Computed values

C on O's site with added F near the interface of amorphous SiO2 on amorphous InGaZnO4 (5.4 Å into the amorphous InGaZnO4 from interface 1) was studied in HSE06 hybrid DFT (remark: one site in one model; includes a wider rearrangement of the stack; an unsure charge correction; its depth differs with its charge; not checked against measurements), where its binding energy versus interstitial F 5.1 Å into amorphous InGaZnO4, positive if bound, n-type limit with EF at the a-InGaZnO4 CBM equals 2.03 eV.